Computed values

| Formula | Space group | Case | Functional | Remark | Result |
|---|---|---|---|---|---|
| nickel arsenide | F-43m | - | DFT-PBE | - | electronic DOS in a window of about ±0.2 eV centered on the Fermi energy 0.830 states/eV per atom; relative energy vs. the P63/mmc polymorph 323.9 meV/atom |
| ordered LiTa0.5Nb0.5O3 | R3 | +0.8% uniaxial strain along [0001] | DFT-PBE | - | volume 10.9 A^3/atom |
| AlB3N4 | Pmm2 | - | PET-OMat-S (machine-learned potential) | doubtful: it includes the strain energy of another functional's geometry | formation energy per atom -0.88 eV atom⁻¹ |
| ordered Ba0.5Sr0.5TiO3 | P4mm | +1.6% uniaxial strain along [110], other dimensions held | revPBE | doubtful | hole effective mass (harmonic mean over directions) 1.206 m₀ |